Simulation summary

At the HSE06 hybrid DFT level, interstitial Ir in α-quartz SiO2 [P3221] (charge +1, spin 1, about C2 symmetry, nucleus: O with 2 Si at 1.61 to 1.62 Å, 3.59 Å from the atom with the most spin, mean of 2 alike) shows a ¹⁷O HFC principal value Aii (lowest in magnitude) of -0.41 MHz, an oxygen-17 hyperfine interaction tensor eigenvalue with the middle absolute value of -0.42 MHz, an oxygen-17 hyperfine interaction tensor eigenvalue farthest from zero of -1.34 MHz and a core contribution to the ¹⁷O Fermi contact term of 0.06 MHz.

According to transition-state theory on optB88-vdW//r2SCAN+rVV10, butanethiol adsorbed on monoclinic HfO2(-111) chlorinated to 2.3 Cl/nm² at terminal sites and 6.9 Cl/nm² at bridging sites (1.31 nm² surface unit cell) (remark: not checked against measurements; includes the strain of a crowded layer) has an Arrhenius activation energy of molecular desorption at 250 °C of 0.53 eV, a log10 of the first-order rate constant for molecular desorption in s⁻¹ at 150 °C of 10.5, a log10 of the first-order rate constant for molecular desorption in s⁻¹ at 250 °C of 11.8, a log10 of the first-order rate constant for molecular desorption in s⁻¹ at 350 °C of 12.6 and a log10 of the first-order rate constant for molecular desorption in s⁻¹ at 450 °C of 13.1.

According to ωB97X-D3(BJ), gaseous Pd(allyl)2⁺ (doublet, cation of: bis(allyl)palladium) has a zero-point energy of 3.844 eV.

According to HSE06 (relaxed in HSE06), a substitutional nitrogen impurity (N_O) in amorphous In-Ga-Zn-O of composition In:Ga:Zn = 1:4:1 (O site originally coordinated by two Zn (1.96, 1.98 Å), one Ga (2.02 Å) and one In (2.17 Å)) (remark: a learned potential made the glass; not checked against measurements, and a related check on crystals missed; one site in one model; includes a lasting rearrangement of the glass) has a (1+/0) level's depth below the conduction band minimum of 0.62 eV, a (1+/1-) level relative to the valence band maximum of 2.04 eV and a (1+/0) level relative to the valence band maximum of 2.42 eV.

According to r2SCAN-D4//ωB97X-D3(BJ), gaseous MoCl4I (name: tetrachloroiodomolybdenum) (remark: not checked against measurements) has a vertical ionization potential of 8.61 eV and an adiabatic electron affinity EA_ad of 3.88 eV.

According to DD-PBE0, nitrogen incorporated in place of oxygen in an amorphous Ga-Zn-O network (Ga-to-Zn ratio of 1 to 2) (EF at CBM, vs. ½N2 and ½O2, original O-site coordination: 1 Ga (1.82 Å) + 2 Zn (1.92, 1.99 Å)) (remark: a learned potential made the glass; not checked against measurements, and a related check on crystals missed; one site in one model) has an energy of formation for charge state +1 of 6.87 eV and an energy of formation for charge state -1 of 3.20 eV.

According to HSE06 hybrid DFT, a N vacancy paired with B incorporated on the Si sublattice in β-silicon nitride (charge -1, spin 1/2, on the N site with 3 Si at a mean 1.73 Å, about Cs symmetry, nucleus: N with 3 Si at 1.70 to 1.83 Å, 1.83 Å from the atom with the most spin) (remark: this charge is never the stable one) has a PAW-sphere p spin population of the atom of 0.042 electrons.

According to r2SCAN+rVV10 on rescaled rev-vdW-DF2 geometries, P_Mo in Mo3Si(110) (Si-terminated, site depth 0.6 Å) (off-site relaxation of P) (remark: the same calculation in rev-vdW-DF2 missed its lab check on pure metals) has a substitutional incorporation energy (P source: gaseous PH3 minus 3/2 H2, Mo sink: crystalline Mo) of 0.69 eV and a segregation energy E_seg with respect to the same type of site at a depth of 4.1 Å (negative if this site is favoured) of -0.32 eV.